{"formula": "Pb3CdSTe3", "sg": "R3m", "xc": "r2SCAN0", "volume [Å³ per atom]": 30.6}
{"formula": "CuC2N3", "sg": "Cmcm", "case": "-2% biaxial strain in the (001) plane", "xc": "rVV10", "volume [Å³ per atom]": 13.0}
{"formula": "NaLi3B2F10", "sg": "C2/m", "case": "(001) biaxial strain, ε = -0.5%", "xc": "HSE06", "volume [Å³ per atom]": 11.0}
{"formula": "Ba2AgAuSb2", "sg": "Pc", "case": "+1% uniaxial deformation along [100]", "xc": "PBEsol", "volume [Å³ per atom]": 30.5}